First-principles data

| Compound | Space group | System | Method | Result |
|---|---|---|---|---|
| wurtzite AlN | P63mc | Zr on Al's site next to interstitial H, charge -1, spin 1/2, about Cs symmetry, nucleus: N with 3 Al at 1.84 to 1.85 Å and 1 Zr at 2.20 Å, 2.2 Å from the atom with the most spin | PBEsol on HSE06 geometries | isotropic hyperfine parameter A$_{iso}$ of ¹⁴N -0.90 MHz; dipolar hyperfine coupling T of ¹⁴N (A∥ = A$_{iso}$ + 2T) 1.34 MHz; ¹⁴N nuclear quadrupole coupling constant -0.87 MHz; N↑ − N↓ in the atom's Voronoi cell 0.042 electrons |
| h-boron nitride | P6$_{3}$/mmc, hexagonal | magnesium–nitrogen defect pair (Mg$_\text{B}$–N$_\text{B}$), at the measured lattice, charge 0, spin 1/2, about C1 symmetry, nucleus: N with 1 N at 1.39 Å and 2 B at 1.45 to 1.47 Å, 1.39 Å from the atom with the most spin | HSE06 | isotropic hyperfine parameter A$_{iso}$ of ¹⁴N 2.46 MHz; dipolar hyperfine coupling T of ¹⁴N (A∥ = A$_{iso}$ + 2T) 4.08 MHz; ¹⁴N nuclear quadrupole coupling constant 5.02 MHz; asymmetry of the EFG tensor 0.29; N↑ − N↓ in the atom's Voronoi cell 0.064 electrons; PAW-sphere s spin population of the atom 0.001 electrons |
| wurtzite GaN | P63mc | O on N's site next to a vacancy of N, charge +1, spin 1/2, about Cs symmetry, nucleus: N with 4 Ga at 1.94 Å, 4.83 Å from the atom with the most spin, mean of 2 alike | PBEsol on HSE06 geometries | isotropic hyperfine parameter A$_{iso}$ of ¹⁴N 15.2 MHz; dipolar hyperfine coupling T of ¹⁴N (A∥ = A$_{iso}$ + 2T) 1.74 MHz; ¹⁴N nuclear quadrupole coupling constant 0.38 MHz; N↑ − N↓ in the atom's Voronoi cell 0.039 electrons |